At the r²SCAN level, ZnTe(10-10) surface (P6_3mc, hexagonal) (7.4 Å film) shows a γ_surf of 0.36 J/m^2. Measurements on ZnTe (F-43m) find a surface energy of 0.56 J/m² ((110) face, fracture energy, fracture experiments). According to HSEsol, YScIr(001) surface (Pnma, orthorhombic) (17.1 Å film) (remark: doubtful: it includes the strain energy of another functional's geometry) has a γ_surf of 1.25 J/m^2.